First-principles data

| Compound | Space group | Case | Method | Atomic volume [Å3/atom] |
|---|---|---|---|---|
| orthorhombic Co3MoW2 | Pmm2, #25 | +1.2% (010) biaxial strain | PET-OMat-S (machine-learned potential) | 13 |
| monoclinic GaTlZnSe2Te2 | C2, #5 | - | PET-OMat-S (machine-learned potential) | 31 |
| orthorhombic ordered LaGe0.25Si0.75 | Pmm2, #25 | - | r²SCAN | 26 |
| tetragonal Ga5FeEr | P4/mmm, #123 | - | PBEsol | 16 |
| tetragonal Cu2Ga2Sr3O5Se2 | I4/mmm, #139 | - | SevenNet-l3i5 (machine-learned potential) | 15 |
| Ni3PdPt4Ga4 | Cm | - | r²SCAN | 14 |
| Sr2Zn7Al | P-4m2 | - | PBEsol | 20 |
| IrF4 | Fdd2 | +1% biaxial strain in the (100) plane | PBEsol | 13 |
| LuNiC2 | P4/nmm | - | HSE06 | 11 |
| monoclinic ordered ZrPtSi0.25Ge0.75 | Pm, #6 | - | PET-OMAD-S (machine-learned potential) | 17 |
| tetragonal ordered YSc0.5Ga0.5N2 | I-4m2, #119 | - | PET-MAD-S 1.6 (machine-learned potential) | 13 |
| Fe10CoPd | C2/m | -2% uniaxial strain along [010] | PBEsol | 11 |